Simulation summary

MACE-MPA-0 (machine-learned potential) predicts that Mn<sub>3</sub>Co<sub>2</sub>NiSi<sub>6</sub> in Cmmm has a Hill-averaged shear modulus G<sub>H</sub> of 77.08 GPa, a Hill-averaged Young's modulus of 197.5 GPa, a Voigt-Reuss-Hill Poisson ratio ν<sub>VRH</sub> of 0.281, a polycrystalline longitudinal sound velocity of 6.887 km/s, a transverse elastic wave velocity in the polycrystal of 3.800 km/s and an elastic Debye temperature θ<sub>D</sub> of 533.2 K.
rVV10 predicts that ordered W<sub>0.75</sub>Mo<sub>0.25</sub>O<sub>2</sub> in P-6m2 has a Hill-averaged shear modulus G<sub>H</sub> of 59.38 GPa, a Hill-averaged Young's modulus of 151.0 GPa, a c<sub>11</sub> of 491.0 GPa, a c<sub>12</sub> of 167.6 GPa and a c<sub>13</sub> of 14.49 GPa.
PET-OMat-S (machine-learned potential) predicts that LiAuCuIn in F-43m has a Hill-averaged shear modulus G<sub>H</sub> of 22.55 GPa, a Hill-averaged Young's modulus of 61.80 GPa, a c<sub>11</sub> of 86.40 GPa, a c<sub>12</sub> of 76.07 GPa, a c<sub>44</sub> of 52.94 GPa and a Voigt-Reuss-Hill Poisson ratio ν<sub>VRH</sub> of 0.370.
PBEsol gives Zn<sub>4</sub>SSe<sub>2</sub>Te in P3m1 a Hill-averaged shear modulus G<sub>H</sub> of 27.52 GPa, a Hill-averaged Young's modulus of 71.96 GPa, a c<sub>11</sub> of 100.8 GPa, a c<sub>12</sub> of 46.04 GPa and a c<sub>13</sub> of 36.21 GPa.
MACE-MPA-0 (machine-learned potential) gives Zn4SeSTe2 in P2/m a Hill-averaged shear modulus G<sub>H</sub> of 26.91 GPa, a Hill-averaged Young's modulus of 70.40 GPa, a Voigt-Reuss-Hill Poisson ratio ν<sub>VRH</sub> of 0.308, a polycrystalline longitudinal sound velocity of 3.935 km/s, a transverse elastic wave velocity in the polycrystal of 2.072 km/s and an elastic Debye temperature θ<sub>D</sub> of 250.8 K.
PET-MAD-S 1.6 (machine-learned potential) predicts that Sc<sub>3</sub>PbC in Pm-3m has a Hill-averaged shear modulus G<sub>H</sub> of 68.83 GPa, a Hill-averaged Young's modulus of 164.8 GPa, a c<sub>11</sub> of 195.4 GPa, a c<sub>12</sub> of 38.23 GPa, a c<sub>44</sub> of 63.01 GPa and a Voigt-Reuss-Hill Poisson ratio ν<sub>VRH</sub> of 0.197.
EAM (force field) gives Fe<sub>2</sub>Co<sub>3</sub>Cu<sub>3</sub> in P4mm a Hill-averaged shear modulus G<sub>H</sub> of 47.46 GPa, a Hill-averaged Young's modulus of 127.5 GPa, a c<sub>11</sub> of 161.2 GPa, a c<sub>12</sub> of 121.2 GPa, a c<sub>13</sub> of 124.0 GPa and a c<sub>33</sub> of 162.6 GPa.
GFN1-xTB (tight binding) gives rock-salt AlAs in Fm-3m a Hill-averaged shear modulus G<sub>H</sub> of 35.39 GPa, a Hill-averaged Young's modulus of 93.90 GPa and an E − E<sub>ZB</sub> of -84.52 meV atom⁻¹. As measured, AlAs (F-43m) has a shear modulus of 44 GPa and a Young's modulus of 116 GPa.
GFN1-xTB (tight binding) predicts that zincblende Si<sub>0.5</sub>Ge<sub>0.5</sub> in F-43m has a Hill-averaged shear modulus G<sub>H</sub> of 39.21 GPa, a Hill-averaged Young's modulus of 100.4 GPa and an energy relative to the P3m1 phase of -17.36 meV atom⁻¹.
PET-OMat-S (machine-learned potential) gives Pt<sub>7</sub>Ag in Fm-3m a Hill-averaged shear modulus G<sub>H</sub> of 55.54 GPa, a Hill-averaged Young's modulus of 153.9 GPa, a c<sub>11</sub> of 268.6 GPa, a c<sub>12</sub> of 201.5 GPa, a c<sub>44</sub> of 77.79 GPa and a Voigt-Reuss-Hill Poisson ratio ν<sub>VRH</sub> of 0.385.
PBEsol gives InAlAsBi in Pmm2 (remark: doubtful) a Hill-averaged shear modulus G<sub>H</sub> of 23.02 GPa, a Hill-averaged Young's modulus of 59.71 GPa, a Voigt-Reuss-Hill Poisson ratio ν<sub>VRH</sub> of 0.297, a polycrystalline longitudinal sound velocity of 3.667 km/s, a transverse elastic wave velocity in the polycrystal of 1.970 km/s and an elastic Debye temperature θ<sub>D</sub> of 211.2 K.
MACE-MPA-0 (machine-learned potential) gives Al6N5P in Cm a Hill-averaged shear modulus G<sub>H</sub> of 79.34 GPa and a Hill-averaged Young's modulus of 204.0 GPa.